DFT results

HSE12s predicts that a (010)-oriented film of AgW5 (~14 Å thick ({100} of the parent cubic lattice)) has a density of states within about 0.2 eV of the Fermi level of 0.718 states/eV per atom.

HSE gives NbTa3C in C2/m a density of states within about 0.2 eV of the Fermi level of 0.527 states/eV per atom.

LDA predicts that Mo3Ti5 in P4/mmm has a density of states within about 0.2 eV of the Fermi level of 1.588 states/eV per atom.

r2SCAN+rVV10 predicts that SnNi3 in P6_3/mmc has a density of states within about 0.2 eV of the Fermi level of 0.570 states/eV per atom.